Calculated properties

Sc3InO4Cl2Br2 (space group Fmm2) was studied in SCAN+rVV10 (remark: doubtful: it includes the strain energy of another functional's geometry), where its ΔH_mix relative to Sc2O2ClBr (Pmm2) and In2O2ClBr (Pmm2) equals 18.75 meV per atom.